DFT results

underdense amorphous InGaZnO$_{4}$ of density 5.53 g/cm³, O atom (bonded to 3 In and 1 Zn; 2.64 Å from the defect) at interstitial H (charge -1; as H on metal; nearest metals Ga at 1.6 Å, Zn at 2.0 Å, Ga at 2.6 Å, Zn at 3.1 Å and In at 3.2 Å)
functional: HSE06 on r²SCAN geometries
remark: such values missed their lab check; a learned potential made the glass; usually not the lowest form at this charge
C_Q (e²qQ/h) of ¹⁷O: 2.75 MHz

amorphous oxide with a metal composition of In:Ga:Zn = 4:2:3, O atom (bonded to 4 In; 3.95 Å from the defect) at an O vacancy holding one H (charge +1; as H on metal; the missing O was bonded to 1 In, 1 Ga and 2 Zn; nearest metals Ga at 1.7 Å, Zn at 2.1 Å, In at 2.5 Å, Zn at 2.8 Å and Zn at 3.5 Å)
functional: r2SCAN
remark: such values missed their lab check; a learned potential made the glass
C_Q (e²qQ/h) of ¹⁷O: 2.28 MHz
electric field gradient asymmetry parameter: 0.31

amorphous In-Ga-Zn oxide (In:Ga:Zn = 2:3:1), O atom (bonded to 1 In and 2 Ga; 2.07 Å from the defect) at interstitial H (charge +1; as a hydroxyl; nearest metals Ga at 2.4 Å, In at 2.4 Å, Zn at 2.5 Å, Ga at 2.6 Å and Ga at 2.9 Å)
functional: HSE06 on r²SCAN geometries
remark: such values missed their lab check; a learned potential made the glass
C_Q (e²qQ/h) of ¹⁷O: 4.96 MHz

a-In-Zn-O (cation ratio In:Zn = 1:1), O atom (bonded to 2 In and 2 Zn; 2.93 Å from the defect) at an O vacancy (charge +2; the missing O was bonded to 3 In; nearest metals In at 1.9 Å, In at 2.1 Å, In at 2.6 Å, Zn at 2.9 Å and Zn at 3.3 Å)
functional: r2SCAN
remark: such values missed their lab check; a learned potential made the glass; the sign means little, as η is near 1
C_Q (e²qQ/h) of ¹⁷O: -1.73 MHz
electric field gradient asymmetry parameter: 0.90

amorphous oxide with a metal composition of In:Ga:Zn = 1:1:4, O atom (bonded to 2 Ga and 2 Zn; 3.79 Å from the defect) at interstitial H (charge +1; as a hydroxyl; nearest metals Zn at 2.3 Å, Ga at 2.4 Å, Ga at 2.7 Å, Zn at 2.8 Å and Zn at 3.2 Å)
functional: r2SCAN
remark: such values missed their lab check; a learned potential made the glass; includes a lasting rearrangement of the glass
C_Q (e²qQ/h) of ¹⁷O: 3.61 MHz
electric field gradient asymmetry parameter: 0.35

In$_{2}$O$_{3}$ in the amorphous phase, O atom (neighbours In at 2.04 Å (which has 5 O), In at 2.24 Å (5 O), In at 2.26 Å (6 O), In at 2.29 Å (7 O); 2.7 Å from the defect) at an O vacancy (charge 0; the missing O was bonded to 4 In; nearest metals In at 1.6 Å, In at 1.8 Å, In at 2.4 Å, In at 2.5 Å and In at 3.7 Å)
functional: LAK on r²SCAN geometries
remark: such values missed their lab check; a learned potential made the glass
C_Q (e²qQ/h) of ¹⁷O: 3.19 MHz
electric field gradient asymmetry parameter: 0.36

amorphous In-Ga-Zn oxide (In:Ga:Zn = 5:1:3), O atom (bonded to 2 In and 2 Zn at 1.96 to 2.16 Å), defect-free, quenched sample 2
functional: HSE06 on r²SCAN geometries
remark: such values missed their lab check; a learned potential made the glass
C_Q (e²qQ/h) of ¹⁷O: 2.63 MHz

a-In-Ga-O (cation ratio In:Ga = 1:1), O atom (bonded to 1 In and 2 Ga at 1.82 to 2.44 Å), defect-free, quenched sample 4
functional: r²SCAN with semicore states
remark: such values missed their lab check; a learned potential made the glass
C_Q (e²qQ/h) of ¹⁷O: 5.13 MHz

a-In-Zn-O (cation ratio In:Zn = 1:3), O atom (bonded to 2 In and 2 Zn; 3.74 Å from the defect) at an O vacancy holding one H (charge +1; as H on metal; the missing O was bonded to 2 In and 2 Zn; nearest metals Zn at 1.8 Å, Zn at 2.3 Å, In at 2.5 Å, In at 2.6 Å and Zn at 2.8 Å)
functional: LAK on r²SCAN geometries
remark: such values missed their lab check; a learned potential made the glass
C_Q (e²qQ/h) of ¹⁷O: -1.58 MHz

a-In-Ga-O (cation ratio In:Ga = 3:1), O atom (bonded to 2 In and 1 Ga; to 3 In and 1 Ga without the defect; 2.82 Å from the defect) at an O vacancy (charge +2; the missing O was bonded to 2 In and 2 Ga; nearest metals In at 2.2 Å, Ga at 2.4 Å, In at 2.5 Å, Ga at 2.6 Å and Ga at 3.4 Å)
functional: r2SCAN
remark: such values missed their lab check; a learned potential made the glass; includes a lasting rearrangement of the glass
C_Q (e²qQ/h) of ¹⁷O: -5.16 MHz
electric field gradient asymmetry parameter: 0.70

amorphous In-Ga-Zn oxide (In:Ga:Zn = 5:1:6), O atom (bonded to 2 In and 1 Zn; to 2 In and 2 Zn without the defect; 2.71 Å from the defect) at an O vacancy (charge 0; the missing O was bonded to 1 In and 3 Zn; nearest metals In at 1.5 Å, Zn at 1.5 Å, Zn at 2.4 Å, Zn at 2.9 Å and In at 3.5 Å)
functional: r2SCAN
remark: such values missed their lab check; a learned potential made the glass; it may ionize in a larger cell
C_Q (e²qQ/h) of ¹⁷O: 5.66 MHz
electric field gradient asymmetry parameter: 0.47

amorphous oxide with a metal composition of In:Ga:Zn = 1:2:1, O atom (bonded to 2 In and 1 Ga; 2.92 Å from the defect) at an O vacancy (charge +2; the missing O was bonded to 2 In and 1 Ga; nearest metals In at 2.4 Å, Ga at 2.6 Å, Ga at 2.8 Å, In at 3.0 Å and Ga at 3.2 Å)
functional: r2SCAN
remark: such values missed their lab check; a learned potential made the glass
C_Q (e²qQ/h) of ¹⁷O: 4.99 MHz
electric field gradient asymmetry parameter: 0.65

amorphous oxide with a metal composition of In:Ga:Zn = 2:1:2, O atom (bonded to 2 In and 1 Zn; 3.24 Å from the defect) at an O vacancy (charge 0; the missing O was bonded to 1 In, 1 Ga and 1 Zn; nearest metals Zn at 1.7 Å, In at 1.8 Å, Ga at 2.4 Å, Zn at 2.9 Å and In at 3.2 Å)
functional: HSE06 on r²SCAN geometries
remark: such values missed their lab check; a learned potential made the glass
C_Q (e²qQ/h) of ¹⁷O: 5.92 MHz

amorphous oxide with a metal composition of In:Ga:Zn = 3:2:1, O atom (neighbours Ga at 1.83 Å (which has 4 O), In at 2.18 Å (5 O), In at 2.21 Å (5 O); 2.43 Å from the defect) at interstitial H (charge -1; as H on metal; nearest metals Ga at 1.6 Å, In at 2.5 Å, In at 2.7 Å, Ga at 3.2 Å and Ga at 3.3 Å)
functional: HSE06 on r²SCAN geometries
remark: such values missed their lab check; a learned potential made the glass; usually not the lowest form at this charge; includes a lasting rearrangement of the glass
C_Q (e²qQ/h) of ¹⁷O: 7.07 MHz
electric field gradient asymmetry parameter: 0.27

amorphous oxide with a metal composition of In:Ga:Zn = 4:1:1, O atom (bonded to 3 In and 1 Zn at 2.09 to 2.28 Å), defect-free, quenched sample 4
functional: r²SCAN with semicore states
remark: such values missed their lab check; a learned potential made the glass
C_Q (e²qQ/h) of ¹⁷O: 1.44 MHz

amorphous oxide with a metal composition of In:Ga:Zn = 1:3:6, O atom (bonded to 1 Ga and 3 Zn; to 4 Zn without the defect; 2.93 Å from the defect) at an O vacancy (charge 0; the missing O was bonded to 2 Ga and 1 Zn; nearest metals Ga at 1.3 Å, Ga at 1.3 Å, Zn at 3.0 Å, Zn at 3.0 Å and Zn at 3.5 Å)
functional: LAK on r²SCAN geometries
remark: such values missed their lab check; a learned potential made the glass; includes a lasting rearrangement of the glass
C_Q (e²qQ/h) of ¹⁷O: -2.90 MHz